Simulation summary

We ran r²SCAN on a near-interface O vacancy with 2 N substituting for 2 adjacent O in model 2 of a-SiO2 on a-InGaZnO4 (3.2 Å into the amorphous InGaZnO4 from interface 1) (remark: one site in one model; a metastable level in HSE06; the glass itself may hold the carrier; a nearby site is lower; a lower state of another sort isn't counted; includes a wider rearrangement of the stack; the same calculation in HSE06 missed its lab check) and found that its transition level above valence band of amorphous InGaZnO4 (+1/0) is 0.62 eV.